| Compound | Theory | Bond length r(Si–Cl) (reactant 1, reacting bond) [Å] | Mayer bond order (MBO) of the reactive Si–Cl bond in the first reactant | Hirshfeld atomic charge on silicon in reactant 1 [e] |
|---|---|---|---|---|
| the gas-phase abstraction SiH2Cl2 + GeH3 → SiH2Cl + GeH3Cl | ωB97X-D3(BJ) | 2.04 | 1.18 | 0.35 |